First-principles data

Within VASP (PBE), a 10-µm-thick diamond-cubic carbon drift layer doped at 2×10¹⁵ cm⁻³ is found to have a reverse breakdown voltage V_BR of 2080 V and an electron drift velocity at breakdown of 1.68 10⁷ cm/s.
a cubic (3C) AlGaN₂ film 5 microns thick with a dopant density of 1.8 x 10^16 cm^-3 was studied in PBE bands corrected to HSE06 with PBE electron-phonon scattering, in energy-diffusion and device equations, where its reverse breakdown voltage V_BR equals 1150 V and its peak field E_pk at the breakdown voltage equals 3.23 MV/cm.
Within VASP (mBJ), a 0.5-µm-thick In₄AsP₃ layer doped at 1 × 10¹⁵ cm⁻³ is found to have a reverse breakdown voltage V_BR of 24.5 V, a common logarithm of the tunnelling current at the onset of breakdown of -10 A/cm², an impact-ionization threshold energy of electrons E_th,e of 3.18 eV and an electron drift velocity at breakdown of 0.503 10⁷ cm/s.
Within VASP (mBJ), a 0.95-µm-thick Al₃GaSb₄ layer doped at 1 × 10¹⁵ cm⁻³ is found to have a reverse breakdown voltage V_BR of 27.7 V, an electron drift velocity at breakdown of 0.471 10⁷ cm/s and a field at which the hole impact ionization coefficient reaches 10⁴ cm⁻¹ of 0.307 MV/cm.
a 1.4 µm thick Al₃InP₄ layer with a doping concentration of 3 × 10¹⁶ cm⁻³ was studied in VASP (mBJ), where its reverse breakdown voltage V_BR equals 80.0 V and its impact-ionization threshold energy of electrons E_th,e equals 3.56 eV.
a 1.15-µm-thick GeSi layer doped at 1 × 10¹⁵ cm⁻³ was studied in VASP (PBE), where its reverse breakdown voltage V_BR equals 25.4 V, its electron drift velocity at breakdown equals 0.841 10⁷ cm/s and its field at which the hole impact ionization coefficient reaches 10⁴ cm⁻¹ equals 0.227 MV/cm.
10 µm of 3C-BN, doped to 1e16 cm⁻³ was studied in VASP (PBE), where its reverse breakdown voltage V_BR equals 2970 V, its peak field E_pk at the breakdown voltage equals 4.29 MV/cm, its electron drift velocity at breakdown equals 1.56 10⁷ cm/s and its impact ionization (II) threshold for holes equals 6.45 eV.
Within Quantum ESPRESSO (PBE), a 10-micrometer layer of the 2H polytype of SiC with 1 × 10¹⁶ dopant atoms/cm³ is found to have a reverse breakdown voltage V_BR of 782 V and an impact ionization (II) threshold for holes of 3.59 eV.
a 0.7-µm-thick AlAs layer doped at 5 × 10¹⁵ cm⁻³ was studied in VASP (mBJ), where its reverse breakdown voltage V_BR equals 37.0 V and its impact-ionization threshold energy of electrons E_th,e equals 3.51 eV.
a 20-µm-thick zinc-blende BN drift layer with a doping concentration of 5×10¹⁵ cm⁻³ was studied in Quantum ESPRESSO (PBE), where its reverse breakdown voltage V_BR equals 5310 V, its field for an electron ionization rate of 10⁴ cm⁻¹ equals 7.22 MV/cm and its impact ionization (II) threshold for holes equals 6.37 eV.
Within VASP (mBJ), a 1-µm-thick GaAs layer doped at 1 × 10¹⁵ cm⁻³ is found to have a reverse breakdown voltage V_BR of 33.3 V, an electron drift velocity at breakdown of 0.499 10⁷ cm/s and a field at which the hole impact ionization coefficient reaches 10⁴ cm⁻¹ of 0.341 MV/cm.
Within VASP (mBJ), 3.2 µm of 4H-Al3GaN4, doped to 2e15 cm⁻³ is found to have a reverse breakdown voltage V_BR of 2210 V, a peak field E_pk at the breakdown voltage of 6.92 MV/cm, a common logarithm of the tunnelling current at the onset of breakdown of -5.14 A/cm², a field for an electron ionization rate of 10⁴ cm⁻¹ of 6.96 MV/cm and an electron drift velocity at breakdown of 0.562 10⁷ cm/s.
Within VASP (mBJ), a WZ-GaN layer (thickness d = 20 µm, doping N = 3.7 × 10¹⁵ cm⁻³) is found to have a reverse breakdown voltage V_BR of 3490 V and a peak field E_pk at the breakdown voltage of 2.47 MV/cm.
Within VASP (mBJ), a cubic (3C) AlN film 10 microns thick with a dopant density of 2 x 10^16 cm^-3 is found to have a reverse breakdown voltage V_BR of 2580 V, a peak field E_pk at the breakdown voltage of 4.73 MV/cm, a common logarithm of the tunnelling current at the onset of breakdown of -16.7 A/cm² and an electron drift velocity at breakdown of 0.864 10⁷ cm/s.
Within VASP (PBE), 0.5 µm of AlInAs2, doped to 5e16 cm⁻³ is found to have a reverse breakdown voltage V_BR of 18.0 V, a common logarithm of the tunnelling current at the onset of breakdown of 3.03 A/cm², an impact-ionization threshold energy of electrons E_th,e of 2.67 eV and an electron drift velocity at breakdown of 0.584 10⁷ cm/s.
Within VASP (mBJ), 1 µm of InP, doped to 3e16 cm⁻³ is found to have a reverse breakdown voltage V_BR of 46.0 V, a common logarithm of the tunnelling current at the onset of breakdown of -13.3 A/cm², an impact-ionization threshold energy of electrons E_th,e of 3.29 eV, an electron drift velocity at breakdown of 0.533 10⁷ cm/s and a field at which the hole impact ionization coefficient reaches 10⁴ cm⁻¹ of 0.437 MV/cm.
a 1.4 µm thick GaIn₃P₄ layer with a doping concentration of 3 × 10¹⁶ cm⁻³ was studied in VASP (PBE), where its reverse breakdown voltage V_BR equals 42.5 V, its common logarithm of the tunnelling current at the onset of breakdown equals 0.669 A/cm², its impact-ionization threshold energy of electrons E_th,e equals 2.72 eV, its electron drift velocity at breakdown equals 0.576 10⁷ cm/s and its field at which the hole impact ionization coefficient reaches 10⁴ cm⁻¹ equals 0.387 MV/cm.
Within Quantum ESPRESSO (PBE), a cubic (3C) AlGa₃N₄ film 7 microns thick with a dopant density of 1 x 10^16 cm^-3 is found to have a reverse breakdown voltage V_BR of 892 V, a common logarithm of the tunnelling current at the onset of breakdown of -6.30 A/cm², a field for an electron ionization rate of 10⁴ cm⁻¹ of 2.53 MV/cm and an impact ionization (II) threshold for holes of 3.27 eV.
Within VASP (PBE), a 20-µm-thick 4H-BP layer with a doping concentration of 4 × 10¹⁵ cm⁻³ is found to have a reverse breakdown voltage V_BR of 755 V, a peak field E_pk at the breakdown voltage of 1.06 MV/cm and a field for an electron ionization rate of 10⁴ cm⁻¹ of 1.26 MV/cm.
a 1.7-µm-thick GaP layer doped at 1 × 10¹⁵ cm⁻³ was studied in VASP (mBJ), where its reverse breakdown voltage V_BR equals 86.5 V, its impact-ionization threshold energy of electrons E_th,e equals 3.45 eV and its electron drift velocity at breakdown equals 0.682 10⁷ cm/s.
Within diode avalanche simulation with ionisation coefficients from HSE06-matched PBE bands and PBE phonons, a 1.22-µm-thick AlGaAs₂ layer doped at 1 × 10¹⁵ cm⁻³ is found to have a reverse breakdown voltage V_BR of 46.1 V.
Within VASP (mBJ), a 0.7-µm-thick Ga₃InAs₄ layer doped at 1 × 10¹⁵ cm⁻³ is found to have a reverse breakdown voltage V_BR of 23.9 V, a common logarithm of the tunnelling current at the onset of breakdown of -10.5 A/cm², an impact-ionization threshold energy of electrons E_th,e of 2.89 eV, an electron drift velocity at breakdown of 0.424 10⁷ cm/s and a field at which the hole impact ionization coefficient reaches 10⁴ cm⁻¹ of 0.338 MV/cm.
Within PBE bands corrected to HSE06 with PBE electron-phonon scattering, in energy-diffusion and device equations, a 20-µm-thick zinc-blende GaInN₂ drift layer with a doping concentration of 2×10¹⁵ cm⁻³ is found to have a reverse breakdown voltage V_BR of 674 V.